DFT results

Pb2BO3Br [P321] was studied in r²SCAN (remark: signs depend on the cell's orientation), where its electronic part of the linear electro-optic coefficient r11 equals 1.16 pm/V and its electronic part of the linear electro-optic coefficient r41 equals 0.00 pm/V.

Ba4Sb2O [I4mm] was studied in r2SCAN and r2SCAN+rVV10 (remark: signs depend on the cell's orientation), where its electronic part of the linear electro-optic coefficient r33 equals -2.72 pm/V, its electronic part of the linear electro-optic coefficient r51 equals 1.07 pm/V and its electronic part of the linear electro-optic coefficient r13 equals 1.01 pm/V.

BiCaO3 [R3] was studied in r²SCAN (remark: signs depend on the cell's orientation), where its electronic part of the linear electro-optic coefficient r33 equals -2.28 pm/V, its electronic part of the linear electro-optic coefficient r13 equals 0.34 pm/V, its electronic part of the linear electro-optic coefficient r51 equals 0.33 pm/V, its electronic part of the linear electro-optic coefficient r22 equals 0.58 pm/V, its electronic part of the linear electro-optic coefficient r11 equals 0.78 pm/V and its electronic part of the linear electro-optic coefficient r41 equals 0.00 pm/V.

zinc oxide (ZnO) [P63mc] was studied in r²SCAN (remark: signs depend on the cell's orientation), where its electronic part of the linear electro-optic coefficient r33 equals 4.83 pm/V, its electronic part of the linear electro-optic coefficient r13 equals -2.14 pm/V and its electronic part of the linear electro-optic coefficient r51 equals -2.13 pm/V.

MoW2Se6 [P-6m2] was studied in r2SCAN and r2SCAN+rVV10 (remark: signs depend on the cell's orientation), where its electronic part of the linear electro-optic coefficient r22 equals 0.26 pm/V.

Within r2SCAN and r2SCAN+rVV10, C5H8LiNO4 [P1] (remark: signs depend on the cell's orientation) is found to have an electronic part of the linear electro-optic coefficient r22 of 0.68 pm/V, an electronic part of the linear electro-optic coefficient r32 of 0.01 pm/V, an electronic part of the linear electro-optic coefficient r31 of -0.06 pm/V, an electronic part of the linear electro-optic coefficient r63 of 0.24 pm/V, an electronic part of the linear electro-optic coefficient r11 of 0.07 pm/V and an electronic part of the linear electro-optic coefficient r21 of 0.28 pm/V.

GaInSr2O5 [Cmc21] was studied in r²SCAN (remark: signs depend on the cell's orientation), where its electronic part of the linear electro-optic coefficient r23 equals 0.20 pm/V, its electronic part of the linear electro-optic coefficient r33 equals -0.09 pm/V, its electronic part of the linear electro-optic coefficient r42 equals 0.21 pm/V, its electronic part of the linear electro-optic coefficient r51 equals 0.13 pm/V and its electronic part of the linear electro-optic coefficient r13 equals 0.12 pm/V.

Bi4Ti3O12 [Pc] was studied in r²SCAN (remark: signs depend on the cell's orientation), where its electronic part of the linear electro-optic coefficient r33 equals -1.68 pm/V, its electronic part of the linear electro-optic coefficient r23 equals -0.02 pm/V, its electronic part of the linear electro-optic coefficient r13 equals -0.33 pm/V, its electronic part of the linear electro-optic coefficient r42 equals -0.02 pm/V, its electronic part of the linear electro-optic coefficient r51 equals -0.33 pm/V and its electronic part of the linear electro-optic coefficient r62 equals -0.09 pm/V.

IrVGe [F-43m] was studied in r²SCAN (remark: signs depend on the cell's orientation), where its electronic part of the linear electro-optic coefficient r41 equals -0.71 pm/V.

Mg5Te4S [I-4m2] was studied in r2SCAN and r2SCAN+rVV10 (remark: signs depend on the cell's orientation), where its electronic part of the linear electro-optic coefficient r13 equals 1.29 pm/V and its electronic part of the linear electro-optic coefficient r51 equals 1.27 pm/V.

Within r²SCAN, Cs2CdV2O6Cl2 [Cm] (remark: signs depend on the cell's orientation) is found to have an electronic part of the linear electro-optic coefficient r51 of 1.00 pm/V, an electronic part of the linear electro-optic coefficient r13 of 0.90 pm/V, an electronic part of the linear electro-optic coefficient r33 of 0.66 pm/V, an electronic part of the linear electro-optic coefficient r21 of 0.60 pm/V, an electronic part of the linear electro-optic coefficient r42 of 0.93 pm/V and an electronic part of the linear electro-optic coefficient r62 of 0.59 pm/V.

Within r²SCAN, CuYSe2 [P3m1] (remark: signs depend on the cell's orientation) is found to have an electronic part of the linear electro-optic coefficient r33 of 3.01 pm/V, an electronic part of the linear electro-optic coefficient r22 of -0.93 pm/V, an electronic part of the linear electro-optic coefficient r51 of -0.20 pm/V and an electronic part of the linear electro-optic coefficient r13 of -0.19 pm/V.

Within r2SCAN and r2SCAN+rVV10, HgCd3Te4 [P-43m] (remark: signs depend on the cell's orientation) is found to have an electronic part of the linear electro-optic coefficient r41 of -7.24 pm/V.

Within r²SCAN, GaInS3 [P61] (remark: signs depend on the cell's orientation) is found to have an electronic part of the linear electro-optic coefficient r33 of 1.38 pm/V, an electronic part of the linear electro-optic coefficient r13 of -0.54 pm/V, an electronic part of the linear electro-optic coefficient r51 of -0.52 pm/V and an electronic part of the linear electro-optic coefficient r41 of 0.00 pm/V.

Within r²SCAN, ordered Hf0.25Zr0.75O2 [I-42m] (remark: signs depend on the cell's orientation) is found to have an electronic part of the linear electro-optic coefficient r41 of 0.09 pm/V and an electronic part of the linear electro-optic coefficient r63 of 0.08 pm/V.

BaBS3 [P1] was studied in r2SCAN and r2SCAN+rVV10 (remark: signs depend on the cell's orientation), where its electronic part of the linear electro-optic coefficient r22 equals 1.62 pm/V, its electronic part of the linear electro-optic coefficient r52 equals 0.45 pm/V, its electronic part of the linear electro-optic coefficient r42 equals 0.73 pm/V, its electronic part of the linear electro-optic coefficient r62 equals 0.90 pm/V, its electronic part of the linear electro-optic coefficient r12 equals -0.72 pm/V and its electronic part of the linear electro-optic coefficient r43 equals -0.47 pm/V.